Calculated properties

GaZn2Ti3 (space group P-3m1, trigonal), constrained to the Sc3Zn2Ga lattice by BEEF-vdW -> DOS within ~0.2 eV of EF 1.092 states/eV per atom
Ir2Si (space group P-62m, hexagonal) by optB86b-vdW -> DOS within ~0.2 eV of EF 0.863 states/eV per atom
CuIn (space group P63/mmc) by DFT (LDA) -> DOS within ~0.2 eV of EF 0.431 states/eV per atom, avg. Fermi velocity vF 10.17 10⁵ m/s
ZnCu3Sc2Mg2 (space group P-4m2, tetragonal) by rev-vdW-DF2 -> DOS within ~0.2 eV of EF 0.662 states/eV per atom
YAu5 (space group P6/mmm) by r²SCAN+SOC -> DOS within ~0.2 eV of EF 0.399 states/eV per atom
ZnPtZr (space group P-62m, hexagonal) by WC -> DOS within ~0.2 eV of EF 0.616 states/eV per atom
Zr3YN4 (space group Cmmm, orthorhombic) by rMS-RPBEl -> DOS within ~0.2 eV of EF 0.268 states/eV per atom
AgBrCl (space group P21/m, monoclinic) by HSE06+D3(BJ) -> DOS within ~0.2 eV of EF 0.548 states/eV per atom, Voigt–Reuss–Hill shear modulus 8.39 GPa, Young's modulus (Voigt–Reuss–Hill average) 22.58 GPa, Voigt-Reuss-Hill Poisson ratio ν_VRH 0.345
beta-Nb2N (space group P-31m) by DFT-HSE06 -> DOS within ~0.2 eV of EF 0.297 states/eV per atom
SnHfS2Te2 (space group P3m1, trigonal) by optPBE-vdW -> DOS within ~0.2 eV of EF 0.273 states/eV per atom
Ni3Pd3GeSi2 (space group P-6, hexagonal) by DFT-PBEsol -> DOS within ~0.2 eV of EF 0.260 states/eV per atom, Voigt–Reuss–Hill shear modulus 65.22 GPa, Young's modulus (Voigt–Reuss–Hill average) 176.6 GPa, elastic constant C11 277.1 GPa, elastic constant C12 145.2 GPa, elastic constant C13 183.9 GPa
ZnYCdCa (space group P4mm, tetragonal) by LAK -> DOS within ~0.2 eV of EF 0.607 states/eV per atom, avg. Fermi velocity vF 5.039 10⁵ m/s
LuZnGa5 (space group P4/mmm) by DFT-PBEsol -> DOS within ~0.2 eV of EF 0.299 states/eV per atom
VS2 (space group R-3m, rhombohedral), (0001)-plane biaxial strain: +0.8% by rVV10 -> DOS within ~0.2 eV of EF 0.552 states/eV per atom, avg. Fermi velocity vF 3.128 10⁵ m/s, spin polarisation near the Fermi level 2.77 %, maximum site-projected spin moment 0.561 Bohr magnetons, E_strain 0.131 meV/atom, ⟨σ∥⟩ (tension positive) 0.492 GPa
Al4Pd2Cu (space group Cmmm, orthorhombic) by WC -> DOS within ~0.2 eV of EF 0.275 states/eV per atom
CuAg (space group Pm-3m, cubic), constrained to the PdCu lattice by HISS -> DOS within ~0.2 eV of EF 0.245 states/eV per atom, avg. Fermi velocity vF 12.54 10⁵ m/s